Calculations on BaFSe₂Y (space group P4/mmm, #123) ((001) plane strained biaxially by -3%) with BEEF-vdW yield a calculated energy gap of 1.63 eV.
With r2SCANh, we obtain for In2MnSnS4 (space group I-42m) a calculated energy gap of 0.81 eV.
Calculations on MoTaTiW (space group Pmmm, #47) with GGA-PBEsol yield a room-temperature resistivity of 13.3 μΩ-cm.
With r²SCAN, we obtain for Ga₂O₄Sr (space group P2₁, #4) (keeping the SrAl₂O₄ lattice) a calculated energy gap of 3.85 eV. Measurements on unstrained Ga2O4Sr (phase not stated) find an optical gap of 4.7 eV (optical absorption).
With GGA-PBEsol, we obtain for NPS (space group P3₂, #145) a lowest zone-centre optic mode frequency (negative when imaginary) of 79.04 cm⁻¹, a mean clamped-ion dielectric constant of 6.294, an orientationally averaged refractive index in the long-wavelength limit of 2.509 and a refractive index difference ne − no of 0.038.
Calculations on LuMgNO (space group P4/mmm, #123) with r²SCAN yield a ΔEf of -2.42 eV per atom.
Calculations on YOs2P2 (space group I4/mmm) with PET-OMat-S (machine-learned potential) yield a ΔEf of -0.77 eV per atom.
Calculations on AgCaClS (space group R3̄m, #166) with DFT-LDA yield a ΔEf of -1.59 eV per atom.